Calculated properties

Rh2Cu (P-3m1), neutral copper-on-rhodium antisite, 27-atom host supercell | HSE06 | DOS near EF (about ±0.4 eV): 0.750 states/eV per atom
LaPd4Al2 (I4/mmm) | r2SCAN | mass per unit volume: 8.459 g/cm³ | mean nearest-neighbour distance: 2.734 angstrom | cell length a: 6.685 angstrom | cell length c: 5.434 angstrom | mean separation ⟨d⟩ between aluminum and its 10 closest neighbors: 2.752 angstrom
(11-20)-oriented CsNiBr3 surface (P6_3/mmc), 7.4 Å thick film | HISS | EA: 2.84 eV
Ag2TeS2Se (Cmc21), (010) surface, 8.4 Å film | HISS | theoretical VBM–CBM gap: 2.60 eV